First-principles data

At the transition-state theory on rev-vdW-DF2//r2SCAN+rVV10 (no better than guessing on published processes) level, the initial uptake of (2,4-dimethylpentadienyl)(ethylcyclopentadienyl)ruthenium after the inhibitor butanal (100 Pa; a layer with a one-molecule gap in each cell wherever it stays) on clean TiN(100) versus amorphous SiO<sub>2</sub> with a surface OH density of 4.1 per nm² (precursor at 10 Pa) (remark: this method missed its lab check on sticking probabilities; first steps on ideal surfaces, not a film's selectivity; one patch of a glass that a learned potential made; the limits are for a further step that takes 1 s or no time; the slab has a lower form; this approach missed its lab check on selectivity; uptake on SiO2 is rough; uptake on TiN(100) may be too low) shows a lower limit of log10 of the uptake rate on TiN(100) over that on SiO2 (150 °C) of -59.5 and a upper limit of log10 of the uptake rate on TiN(100) over that on SiO2 (150 °C) of -50.1.